a mean-field microkinetic model on r2SCAN+rVV10//rev-vdW-DF2 (worse than guessing on published processes) predicts that thermal ALD of PtSi on Si-terminated PtSi(011) (axes b < a < c) from Pt(CH3)3Cp, then SiHCl3, then H2 (doses: 10 Pa for 2 s then 100 Pa for 10 s then 100 Pa for 10 s, with 5 s purges) (remark: this model missed its lab check; the model has no sink for the precursor's carbon, so any that stays limits growth; saturation is unsure, as dense layers rebuild the surface; no growth of PtSi, with solid C favoured; that may be false, as this functional puts deposition too far uphill) has a net number of Pt atoms deposited per unit area per cycle at 300 °C of 0.00 atoms/nm² and a net number of Si atoms deposited per unit area per cycle at 300 °C of 0.00 atoms/nm².